First-principles data

* tetragonal GaIrMn2 [I-4m2, No. 119]: r2SCAN meta-GGA maximum magnetic moment on an individual atom 3.67 Bohr magnetons, volume magnetization μ_0M 0.01 T, absolute value of the spin polarization at E_F 61 %, lowest energy among non-FM spin configurations, referenced to FM -178 meV per magnetic atom
* monoclinic AlMn3Ti2 [C2/m, No. 12]: r2SCAN meta-GGA bulk modulus 71 GPa
* monoclinic As3GaSe2 [Pm, No. 6]: r2SCAN meta-GGA theoretical density 4.82 g/cm³, cohesive energy 2.82 eV per atom, total density of states (TDOS) at E_F 0.141 per eV per atom
* monoclinic Fe2HKO12Ti4 [C2/m, No. 12]: r2SCAN+U average volume per atom 11.5 Å³/atom
* rhombohedral HfSe3Sn [R3m, No. 160]: rev-vdW-DF2 average volume per atom 26.7 Å³/atom
* monoclinic Nb2Se5 [P2_1/m, No. 11]: r2SCAN+rVV10 average volume per atom 22.4 Å³/atom
* PtMoO5 [P21/c], (001) surface: r2SCAN meta-GGA γ_surf 0.90 J m-2
* monoclinic CuFe8O16Zn3 [C2, No. 5]: r2SCAN+U theoretical density 5.32 g/cm³, energy relative to competing phases 16 meV per atom
* rhombohedral C3Mn2V2 [R-3m, No. 166], (10-17)-oriented surface: r2SCAN meta-GGA E_vac − E_F 4.29 eV
* BaZnSbTe4 [Pm]: r2SCAN meta-GGA magnetic moment 0.00 Bohr magnetons per atom
* hexagonal Fe2O5SiSr [P6_3, No. 173]: r2SCAN+U maximum magnetic moment on an individual atom 3.32 Bohr magnetons, volume magnetization μ_0M 0.00 T, lowest energy among non-FM spin configurations, referenced to FM -46 meV per magnetic atom
* PtGe3 [Im-3]: r2SCAN meta-GGA heat of formation -0.12 eV per atom
* monoclinic MgO9V3 [C2/c, No. 15]: r2SCAN meta-GGA net moment per magnetic atom from an unconstrained noncollinear calculation 0.50 Bohr magnetons
* MgV2S3 [R-3c]: GGA-PBEsol theoretical density 4.06 g/cm³, energy relative to competing phases 173 meV per atom
* monoclinic Al9Mn2 [C2/m, No. 12]: r2SCAN meta-GGA bulk modulus 87 GPa
* orthorhombic GaGe3Mn4Y2 [Amm2, No. 38]: r2SCAN meta-GGA shear elastic modulus 53 GPa, elastic modulus (E) 131 GPa